First-principles data

interstitial O near the interface of amorphous ZrO2 on amorphous Al2O3, 2.6 Å into the amorphous Al2O3 from interface 2, bonded to 2 Al + 1 O at charge +2, bonded to 3 Al at charge -2, Fermi level at the VBM of amorphous ZrO2, against O2 molecules | r2SCAN (remark: one site in one model; not checked against measurements) | defect formation energy E_f for q = +1: 0.86 eV | defect formation energy E_f for q = 0: 1.05 eV
CHCHCHCHCCC adsorbed on O-precovered Mo(110) with 10.7 O atoms per nm², periodic surface cell of 1.12 square nanometres | r2SCAN+rVV10//rev-vdW-DF2 (remark: the same calculation in rev-vdW-DF2 missed its lab check on clean surfaces; the layer rearranges into a higher form than its reference, and a lower one may exist; the layer has a lower arrangement that the search missed) | reaction energy of formation from gaseous CH4 and gaseous H2: 9.59 eV | change in adsorption energy relative to the clean surface (positive = weaker binding): 3.23 eV
oxygen vacancy (V_O) in amorphous indium germanium oxide with In:Ge = 5:1, mean of 5 O sites each with 3 In nearest neighbours, E_F = E_CBM, ½O2 reference | HSE06 (remark: a learned potential made the glass; not checked against measurements; some of its traps are shallow in r2SCAN, and may ionise in a larger cell; at some sites another trap is over 1 eV lower) | E^f (q = 0): 3.01 eV
Al(C2H5)2* on Al-terminated Ni2Al3(10-11) | rev-vdW-DF2 (remark: this method missed its lab check) | formation energy E_f with respect to solid aluminum and gaseous CH4 and H2: 1.80 eV